Calculated properties

Compound	Symmetry	System	Method	Average volume per atom [Å3/atom]
orthorhombic AlB3N4	Imm2	at 1.5 GPa	PBE+D3(BJ)	9.5